Calculated properties

CuGa$_{3}$Gd [I4mm, no. 107] / HSE12 / density of states within about 0.2 eV of the Fermi energy 0.185 states/eV per atom / spin polarization ratio near the Fermi energy -14.25 % / highest spin moment of any atom 7.141 μ_B
(110) Fe$_{3}$Ti$_{2}$Zr surface [P4/mmm, no. 123], slab thickness = 4.2 Å / DFT (PBEsol) / density of states within about 0.2 eV of the Fermi energy 1.346 states/eV per atom / spin polarization ratio near the Fermi energy -42.37 % / highest spin moment of any atom 1.302 μ_B
(110) GaPd$_{4}$Y$_{5}$ surface [P4/mmm, no. 123], slab thickness = 4.9 Å / r2SCAN meta-GGA / density of states within about 0.2 eV of the Fermi energy 0.720 states/eV per atom
(110) GaPdRhZn surface [F$\bar{4}$3m, no. 216], slab thickness = 8.5 Å / HSE06 hybrid DFT (remark: doubtful) / density of states within about 0.2 eV of the Fermi energy 0.309 states/eV per atom
PtRh [P4/nmm, no. 129] / r²SCAN+SOC / density of states within about 0.2 eV of the Fermi energy 1.438 states/eV per atom / average band velocity magnitude at E$_{F}$ 3.448 10⁵ m/s
(100) Ge$_{2}$Pd$_{2}$Th surface [I4/mmm, no. 139], slab thickness = 8.5 Å / r2SCAN meta-GGA / density of states within about 0.2 eV of the Fermi energy 0.704 states/eV per atom
AuFe$_{2}$Pt, (110) surface slab, roughly 8 angstroms thick / r2SCAN meta-GGA / density of states within about 0.2 eV of the Fermi energy 0.645 states/eV per atom / spin polarization ratio near the Fermi energy -56.38 % / highest spin moment of any atom 3.261 μ_B
Pt$_{4}$Rh, (110) surface slab, thickness ≈ 9 Å, indexed as {210} in the underlying cubic cell, Pd substituted for the outermost Pt / PBEsol+SOC / density of states within about 0.2 eV of the Fermi energy 1.634 states/eV per atom
(001) Ba$_{4}$InO surface [I4$_{1}$/a, no. 88], slab thickness = 4.5 Å / r2SCAN meta-GGA / density of states within about 0.2 eV of the Fermi energy 0.601 states/eV per atom
HfTiMoCu [P4mm] / HSE06 hybrid DFT / density of states within about 0.2 eV of the Fermi energy 0.723 states/eV per atom / average band velocity magnitude at E$_{F}$ 4.436 10⁵ m/s
Al$_{2}$Ir$_{3}$Mo [P4/mmm, no. 123] / DFT (PBEsol) / density of states within about 0.2 eV of the Fermi energy 0.309 states/eV per atom / G$_{VRH}$ 155.9 GPa / Hill-averaged Young's modulus 393.7 GPa / elastic constant C$_{11}$ 520.1 GPa / elastic constant C$_{12}$ 127.4 GPa / elastic constant C$_{13}$ 205.6 GPa
hexagonal B$_{2}$Ta / r²SCAN+SOC / density of states within about 0.2 eV of the Fermi energy 0.324 states/eV per atom / average band velocity magnitude at E$_{F}$ 8.849 10⁵ m/s
(10$\bar{1}$0) In$_{2}$Rh$_{2}$Sn surface [P$\bar{3}$m1, no. 164], slab thickness = 3.8 Å / DFT (PBEsol) (remark: doubtful) / density of states within about 0.2 eV of the Fermi energy 0.715 states/eV per atom
(001) CuLa$_{2}$NiPd surface [P2$_{1}$/m, no. 11], slab thickness = 14.0 Å / DFT (PBEsol) / density of states within about 0.2 eV of the Fermi energy 0.680 states/eV per atom
Rh$_{3}$Ti, (111) surface slab, roughly 13 angstroms thick / DFT-LDA / density of states within about 0.2 eV of the Fermi energy 1.024 states/eV per atom
(101) Cu$_{4}$Ni$_{2}$Sc surface [I4/mmm, no. 139], slab thickness = 11.2 Å / r2SCAN meta-GGA / density of states within about 0.2 eV of the Fermi energy 0.602 states/eV per atom
(010) CuLa$_{2}$Sn$_{6}$ surface [Amm2, no. 38], slab thickness = 8.9 Å / HISS / density of states within about 0.2 eV of the Fermi energy 0.368 states/eV per atom
RuB [P63/mmc], (10-10) surface, 7.4 Å film / DFT (PBEsol) / density of states within about 0.2 eV of the Fermi energy 0.501 states/eV per atom
(010) Al$_{2}$Ba$_{2}$Zn surface [Immm, no. 71], slab thickness = 6.8 Å / vdW-DF (remark: doubtful) / density of states within about 0.2 eV of the Fermi energy 0.772 states/eV per atom
CaAg2Ge2 [I4/mmm] / DFT (PBEsol) / density of states within about 0.2 eV of the Fermi energy 0.290 states/eV per atom
(111) Tl$_{3}$Yb surface [Pm$\bar{3}$m, no. 221], slab thickness = 10.9 Å / MVS (remark: doubtful) / density of states within about 0.2 eV of the Fermi energy 0.690 states/eV per atom
(10$\bar{1}$0) Ni$_{5}$Pd surface [P$\bar{6}$2m, no. 189], slab thickness = 15.1 Å / HSE12s / density of states within about 0.2 eV of the Fermi energy 0.233 states/eV per atom / spin polarization ratio near the Fermi energy -8.65 % / highest spin moment of any atom 1.042 μ_B
(010) Ge$_{2}$Ni$_{2}$Pd surface [Pm, no. 6], slab thickness = 12.9 Å / r²SCAN+rVV10 / density of states within about 0.2 eV of the Fermi energy 0.464 states/eV per atom
γ-Ni / DFT (PBEsol) / density of states within about 0.2 eV of the Fermi energy 1.680 states/eV per atom / average band velocity magnitude at E$_{F}$ 2.781 10⁵ m/s / spin polarization ratio near the Fermi energy -79.87 % / highest spin moment of any atom 0.596 μ_B; vs observed: ordered moment = 0.6 μB (fcc, for Ni, 0 K, neutron diffraction)